{"formula": "(10-11)-oriented trigonal SrNi2F6 surface", "sg": "P-31m", "case": "terminated by F over F and Ni, from the bulk band edges", "xc": "r2SCAN+U", "ionization energy [eV]": 7.70}
{"formula": "HfSe3", "sg": "Cmcm", "case": "(130) surface, ending in Se over Se and HfSe, from the bulk band edges", "xc": "HSE06 hybrid DFT", "ionization energy [eV]": 5.53}
{"formula": "La2O2Te", "sg": "I4/mmm", "case": "(101) surface, ending in La over O, from the bulk band edges", "xc": "r2SCAN meta-GGA", "ionization energy [eV]": 2.87}
{"formula": "(10-14)-oriented rhombohedral SnSb2Te4 surface", "sg": "R-3m", "case": "terminated by a half layer of Sn over Te, from the bulk band edges", "xc": "HSE06 hybrid DFT", "ionization energy [eV]": 4.53}
{"formula": "HgCd2O3", "sg": "R-3m", "case": "(01-12) surface, ending in Cd over O, from the bulk band edges", "xc": "HSE06 hybrid DFT", "ionization energy [eV]": 5.40}
{"formula": "(100)-oriented double perovskite Ba2MgWO6 surface", "case": "terminated by O over 2 Ba, from the bulk band edges", "xc": "r2SCAN meta-GGA", "ionization energy [eV]": 4.24}
{"formula": "(102)-oriented orthorhombic Pr6N3S4Br surface", "sg": "Pnma", "case": "terminated by S over 2 Pr, from the bulk band edges", "xc": "HSE06 hybrid DFT", "remark": "4f levels left out", "ionization energy [eV]": 4.93}
{"formula": "(010)-oriented orthorhombic Na2TiCl4 surface", "sg": "Pbam", "case": "terminated by Na over Cl, from the bulk band edges", "xc": "r2SCAN+U", "ionization energy [eV]": 4.70}
{"formula": "(110)-oriented cubic CeRu4P12 surface", "sg": "Im-3", "case": "terminated by a half layer of P over Ru2P2, from the bulk band edges", "xc": "r2SCAN meta-GGA", "ionization energy [eV]": 5.07}
{"formula": "(110)-oriented tetragonal Ca4BiSbO surface", "sg": "I4mm", "case": "terminated by a half layer of Ca over Ca2BiSbO, from the bulk band edges", "xc": "r2SCAN+rVV10", "ionization energy [eV]": 2.67}
{"formula": "HfGeO4", "sg": "I41/a", "case": "(001) surface, ending in 2 O over HfGe, from the bulk band edges", "xc": "HSE06 hybrid DFT", "ionization energy [eV]": 8.85}
{"formula": "Ba2MgMoO6", "sg": "Fm-3m", "case": "(100) surface, ending in half a plane of Ba over O, from the bulk band edges", "xc": "HSE06 hybrid DFT", "ionization energy [eV]": 4.94}